Simulation summary

We ran PBEsol on HSE06 geometries on a missing Si atom in Si2N2O (space group Cmc21, orthorhombic) (charge +1, spin 1/2, about C1 symmetry, nucleus: N with 3 Si at 1.72 to 1.74 Å, 2.48 Å from the atom with the most spin) (remark: the state is in doubt) and found that its ¹⁴N Fermi contact hyperfine constant is 7.87 MHz, its b(¹⁴N) in A∥ = a + 2b is 13.1 MHz, its ¹⁴N NQCC is -0.64 MHz and its atomic spin population (Voronoi partitioning) is 0.252 electrons.

We ran optB88-vdW//r²SCAN+rVV10 on the reaction Ru(tmm)(CO)3 → Ru(tmm)(CO)2* + CO (Ru(tmm)(CO)3 = tricarbonyl(trimethylenemethane)ruthenium) at a full inhibitor layer of (dimethylamino)trimethylsilane (bound by SiMe3(NMe2) + H* → SiC3H9* + C2H7N; 2.7 per nm²), less one molecule per cell, on a-WO3 surface (4.1 OH nm⁻²) representing the native oxide of tungsten (in-plane cell area 1.46 nm²) (remark: not checked against measurements; one patch of a glass that a learned potential made) and found that its reaction energy before product desorption, relative to the separated reactants is 0.40 eV and its reaction energy to the fully separated products, referenced to the separated reactants is 0.63 eV.

We ran r²SCAN-D4//ωB97X-D3(BJ) on the electron-induced heterolytic cleavage CFBr3 → CBr3⁺ + F⁻ in the gas phase (remark: not checked against measurements) and found that its 0 K thermochemical limit for the reaction is 8.82 eV.

When the aqueous equilibrium [Cu(H2O)6]²⁺ + C2H4N4 ⇌ [Cu(C2H4N4)(H2O)5]²⁺ + H2O (ligand, in any protonation state: 3-amino-1,2,4-triazole) is calculated with LC-ωPBE-D3(BJ)/SMD//B3LYP-D4 with no outer waters (remark: the same calculation in ωB97M-V/SMD missed its lab check; the method's mean absolute error on like measurements is 8.8 log units), the common logarithm of the equilibrium binding constant at 25 °C is 7.0.

We ran r²SCAN+rVV10//rev-vdW-DF2 on the bond scission of adsorbed N(CH3)2 that gives CH3NCH2* and H* on molybdenum (110) (remark: the same calculation in rev-vdW-DF2 missed its lab check) and found that its activation barrier relative to the adsorbed reactant is 0.65 eV.

We ran r²SCAN+SOC on MgAg2In (space group Fm-3m, cubic) (remark: not checked against measurements; the lattice has imaginary phonons at 295 K in one or more functionals) and found that its dimensionless electron–phonon coupling λ_el-ph is 0.324, its transport electron-phonon coupling constant λ_tr is 0.334 and its logarithmically averaged phonon energy ħω_log is 7.68 meV.

We ran PBEsol ΔSCF on r²SCAN geometries on Cl on O's site next to interstitial O in monoclinic ZrO2 (space group P21/c) (charge -1, on the O site with 3 Zr at 2.05 to 2.16 Å, atom: Cl with 4 Zr at 2.47 to 2.84 Å and 10 O at 2.53 to 3.05 Å, part of the defect) (remark: such values missed their lab check, which had only other elements) and found that its Cl 2p core-level binding energy shift relative to substitutional Cl on the O site in charge state +1 is -0.60 eV.

We ran HISS + transition-state theory with r²SCAN prefactors on H_i defect in amorphous In-Ga-Zn oxide, cation ratio In:Ga:Zn = 3:1:2 (realization no. 4 of the 168-atom cell) (remark: a learned potential made the glass; the activation energy is too high, to judge by measurements) and found that its log₁₀(D / cm² s⁻¹) in charge state +1 at 100 °C is -17.7, its log₁₀(D / cm² s⁻¹) in charge state +1 at 200 °C is -14.2, its log₁₀(D / cm² s⁻¹) in charge state +1 at 300 °C is -11.8 and its log₁₀(D / cm² s⁻¹) in charge state +1 at 400 °C is -10.2.

We ran TASK on r²SCAN geometries on the intrinsic I_2 fault on the (0001) plane in AlN (space group P63mc, hexagonal) (3% tensile strain normal to the plane, including the work done against the constant normal stress, periodic repeat of 51 Å) (remark: not checked against measurements) and found that its calculated narrowing of the energy gap E_g is 0.522 eV, its valence band maximum relative to that of the perfect crystal is 0.144 eV and its ΔE_c relative to the perfect crystal (positive = higher in energy) is -0.378 eV.

We ran DD-r²SCAN on the complex formed by Ga at the Si position and interstitial H in quartz (SiO2) (space group P3221, trigonal) (spin magnetic moments of 1 and 0 μB in charge states +1 and 0, respectively) (remark: from an extrapolated curve; such barriers missed their lab check, and real ones can be far lower) and found that its classical hole-capture energy barrier from the crossing of the configuration-coordinate curves, initial charge 0 is 0.04 eV.

When the reaction H2O* + Cl* → HCl* + OH* on Al/Co-terminated CoAl(110) is calculated with RPBE//rev-vdW-DF2 (remark: not checked against measurements), the reaction energy for separately adsorbed reactants and products is 0.84 eV.

We ran r2SCAN on the La-for-Zr substitution in a metal-insulator-metal structure of orthorhombic Hf0.5Zr0.5O2 with TiN(111) contacts (2.5 Å from the electrode surface plane at interface 1, coordinated by 6 O, 6.3×10¹³ cm⁻²) (remark: one site in one model; the oxide holds a little charge at the Fermi level; only its sign was checked against measurements) and found that its shift of the metal/oxide barrier for electrons (positive toward higher effective work function) is 0.01 eV.

When B20 PtAl (space group P213) (averaged over orientations, single crystal with fully diffuse surfaces) is calculated with RPBE + a Boltzmann size-effect model (remark: not checked against measurements; its bulk resistivity comes from a calculation that missed its lab check; leaves out conduction by topological surface states), the ρ_film (5 nm, 295 K) is 56.7 uOhm cm, the ρ_film (10 nm, 295 K) is 41.6 uOhm cm, the ρ_film (20 nm, 295 K) is 33.2 uOhm cm and the ρ_film (50 nm, 295 K) is 28.0 uOhm cm.

When the gas-phase reaction SbMe2(iBu) → SbMe2 + iBu is calculated with PBE0-D3(BJ), the DH_298 (bond dissociation enthalpy) is 231.3 kJ/mol and the entropy of reaction at 298 K and 1 bar is 189 J/(mol K).

When polar orthorhombic (Pca21) Hf0.5Zr0.5O2 with In on 12.5% of the cation sites and compensating vacancies on 3.12% of the O sites (stress-free, one quasi-random Hf14Zr14In4O62 cell) is calculated with PBEsol (remark: not checked against measurements), the B_H is 196 GPa and the Hill average of the shear modulus, μ_H is 82 GPa.

We ran LAK on r²SCAN geometries on an O atom (bonded to 1 In, 2 Ga and 1 Zn at 1.89 to 2.24 Å) in low-density a-InGaZnO4 model with ρ = 5.53 g·cm⁻³ (quenched structure 8, no defects) (remark: such values missed their lab check; a learned potential made the glass) and found that its ¹⁷O quadrupolar coupling constant C_Q is -3.18 MHz.

When the aqueous conversion of [Co(C3H2O4)2(H2O)2]²⁻ (octahedral, quartet, ligand bound by 4 carboxyl O) to [Co(C3H2O4)2]²⁻ (tetrahedral, quartet, ligand bound by 4 carboxyl O) (balanced by liquid water; ligand, in any protonation state: malonate) is calculated with ωB97M-V/SMD//B3LYP-D4 with no outer waters (remark: not checked against measurements), the standard Gibbs free energy change at 25 °C is 11.3 kJ/mol.

When the dissociation of adsorbed PO into adsorbed O and P on Al-terminated RuAl(100) is calculated with rev-vdW-DF2 (remark: this method missed its lab check), the activation barrier relative to the adsorbed reactant is 0.42 eV.

When one Ru atom on free-standing monolayer h-BN with a single B vacancy, at 4% biaxial tension is calculated with rev-vdW-DF2 on r²SCAN+rVV10 geometries (remark: the same calculation in r2SCAN+rVV10 missed its lab check), the E_b at the lowest-energy site, relative to the free atom (positive = bound) is 9.48 eV, the transition-state energy for penetration relative to the free atom is -8.44 eV, the lowest-energy-site energy with respect to an adatom on the pristine monolayer is -7.96 eV and the energy difference between the penetration transition state and an adatom on the pristine sheet, positive if the transition state is higher is -6.93 eV.

When interstitial H in RhSi (space group Pnma, orthorhombic) (H2 partial pressure of 1 bar, provided no compound precipitates) is calculated with r2SCAN (remark: not checked against measurements), the log₁₀ solubility of H (H/host atomic ratio) at 100 °C is -12.6, the log₁₀ solubility of H (H/host atomic ratio) at 400 °C is -8.5 and the log₁₀ solubility of H (H/host atomic ratio) at 800 °C is -6.5.

When polar orthorhombic (Pca21) Hf0.5Zr0.5O2 with La on 6.25% of the cation sites and compensating vacancies on 1.56% of the O sites ((001)-oriented film, ε = -1% (biaxial), one Hf15Zr15La2O63 special quasirandom structure, monodomain, x1 along the long cell axis, x3 along P referenced to fluorite) is calculated with r²SCAN+rVV10 (remark: not checked against measurements), the piezoelectric coefficient e33 is -1.25 C m⁻², the piezoelectric coefficient e31 is -1.22 C m⁻², the piezoelectric coefficient e32 is -1.75 C m⁻², the piezoelectric coefficient e15 is -0.16 C m⁻² and the piezoelectric coefficient e24 is 0.70 C m⁻².

We ran optB88-vdW//r²SCAN+rVV10 on the reaction OH* + BuSH → SBu* + H2O (BuSH = butanethiol) on amorphous MoO3 with 4.1 OH/nm² (model of the native oxide on Mo) (in-plane cell area 1.46 nm²) (remark: not checked against measurements; one patch of a glass that a learned potential made) and found that its reaction energy before product desorption, relative to the separated reactants is -0.16 eV, its reaction energy to the fully separated products, referenced to the separated reactants is 1.00 eV, its ΔE_rxn (separated reactants → separated products, surface annealed) is 0.79 eV and its reaction energy for desorption of the gaseous product is 1.16 eV.

When the reaction Zr-O + H2O → Zr-OH + H-O of one molecule with one Zr-O bond in Zr2Al2O7 in the amorphous state (breaking one 1.97 Å bond picked to give a low-energy product, where the target Zr has 6 bonds to O and the outgoing O has 3 to Zr, the breaking one meeting the others at 104° and 146°) is calculated with r²SCAN+rVV10 (remark: this method missed its lab check on reaction energies; a learned potential made the glass; other bonds change too; the search is unsure in glasses with a metal; the molecule splits at another bond first; the attacked bond doesn't fully break), the energy change on reaction, starting from the free gas and the gas-free glass (negative when favoured) is -1.00 eV.

When the fluorine–argon neutral-atom pair in isolation (lowest-energy spin-unrestricted solution found) is calculated with scalar-relativistic r²SCAN, the ⟨S²⟩ value at R = 0.8 Å is 0.75, the ⟨S²⟩ value at R = 0.9 Å is 0.75, the ⟨S²⟩ value at R = 1 Å is 0.75, the ⟨S²⟩ value at R = 1.1 Å is 0.75, the ⟨S²⟩ value at R = 1.2 Å is 0.75 and the ⟨S²⟩ value at R = 1.3 Å is 0.75.

When an F atom (in C4F5; bonded to C; F-C 1.42 Å; one of 4 alike) of reacted hexafluorobutadiene (split into C4F5 (on Ni and Si) and F (on Si)) on NiSi(010) (clean surface, Pnma indexing, b = shortest axis) (surface concentration Γ = 0.89 nm⁻²) is calculated with r²SCAN ΔSCF on r²SCAN+rVV10 geometries (remark: not checked against measurements; the thin slab distorts; the surface is metastable, as it has a lower form; other products may be lower), the F 1s XPS chemical shift from F in the 1.31 Å F–C bond of gas-phase C4F6 (work function of the adsorbate-free surface added) is -4.31 eV, the initial-state part of the F 1s shift (relative to F bonded to C in gaseous C4F6, 1.31 Å from its heavy neighbour, after adding the adsorbate-free surface's work function) is -1.38 eV and the final-state (screening) part of the F 1s shift (relative to F bonded to C in gaseous C4F6, 1.31 Å from its heavy neighbour, after adding the adsorbate-free surface's work function) is -2.93 eV.

When substitutional P on the Al site at the Al3Sc(111)/Ru(0001) coincidence interface (Al site, d = 1.0 Å from interface, 0.87 nm²/solute atom, surface cells 3:13, twist θ = 16.1°, ε(Ru) = 2.7% and 2.7%) is calculated with r2SCAN (remark: not checked against measurements; an idealized interface, with no sites tried inside the Ru), the solute segregation energy, referenced to a substitutional site in bulk Al3Sc (negative values favour segregation) is -0.88 eV.

When the Ni adatom on Al/Ni-terminated D513 Ni2Al3(11-20) (ideal cut) is calculated with r2SCAN (remark: this method missed its lab check on pure metals' adatoms; uses lower magnetic states in which it wasn't relaxed; this ideal face wouldn't be stable in equilibrium), the hopping barrier along [001] is 2.31 eV, the Q_∥ (E_f + E_m) for diffusion parallel to [001], stoichiometric crystal at 300 °C is 2.61 eV, the diffusion barrier along [001] measured from the lowest-energy metastable state on the pathway is 0.12 eV, the migration energy barrier transverse to [001] is 2.45 eV and the diffusion activation energy Q = E_f + E_m across [001], stoichiometric crystal at 300 °C is 2.75 eV.

We ran r2SCAN on oxygen vacancy in amorphous In–Zn–O (In:Zn = 1:3) (realization no. 2 of the 153-atom cell) (remark: a learned potential made the glass; not checked against measurements; the RPA puts such levels lower in energy) and found that its E_C − ε(+2/0) with each charge state at its lowest-energy site is -0.73 eV.

When the reaction Hf(NMe2)4 → C8H23HfN4* + H* (by C-H scission; Hf(NMe2)4 = tetrakis(dimethylamido)hafnium) at a full inhibitor layer of methanesulfonic acid (bound by MeSO3H → CH3SO3* + ½ H2; 5.4 per nm²) on bare copper(111) (1.48 nm² supercell, gas pressure 10 Pa) is calculated with transition-state theory on rev-vdW-DF2//r²SCAN+rVV10 (remark: not checked against measurements; an inhibitor lifts off the surface, over an unknown barrier; an unconfirmed saddle; includes a rearrangement of the surface; the inhibitors move aside, over an unknown barrier; the reference layer relaxed to a lower form; with estimated vibrations), the log₁₀ of the net reaction rate per surface site (s⁻¹) at 150 °C, side reactions ignored is -10.6, the log₁₀ of the net reaction rate per surface site (s⁻¹) at 250 °C, side reactions ignored is -9.6 and the log₁₀ of the net reaction rate per surface site (s⁻¹) at 350 °C, side reactions ignored is -8.9.

When rock salt GaN with Zn on 33.3% of the cation sites and Nb on 16.7% of the cation sites (stress-free, one quasi-random Ga24Zn16Nb8N48 cell) is calculated with r²SCAN+rVV10, the average QTAIM atomic charge of Ga is 1.73 e, the average QTAIM atomic charge of Nb is 2.45 e, the average QTAIM atomic charge of Zn is 1.19 e and the average QTAIM atomic charge of N is -1.67 e.

We ran PBE0-D3(BJ)/SMD//B3LYP-D4 with 12 explicit outer waters on the aqueous equilibrium C4H7NO4 ⇌ C4H6NO4⁻ + H⁺ (ligand, in any protonation state: L-aspartate) (remark: the method's mean absolute error on like measurements is 1.6 log units) and found that its −log K_a at 25 °C is 3.4.

We ran HSE06 on Ti at the Mo position in molybdenite (MoS2) (space group P63/mmc, hexagonal) (atoms exchanged with reservoirs of the pure elements) (remark: a hybrid suits this metal reservoir poorly; not checked against measurements) and found that its midgap formation energy is -0.90 eV, its energetically most favorable charge state, Fermi level halfway between VBM and CBM is -1 e, its E_f(q = -1, E_F = E_VBM) is -0.17 eV and its E_f(q = -2, E_F = E_VBM) is 0.66 eV.